DFT results

Task: estimate the DFT (PBEsol) result for Ti at the coincidence interface of Cu(111) with Ti(0001) (one solute atom per 0.66 nm², matched at 4:3 surface cells, rotated by 30°, Ti strained by -0.6% and -0.6%) (remark: the same calculation in r2SCAN missed its lab check; an idealized interface, with no sites tried inside the Ti; the conductor would break within itself first).
Answer: Rice-Wang change in the work of separation per solute atom (negative if embrittling) (solute on the Ti fracture surface) 0.78 eV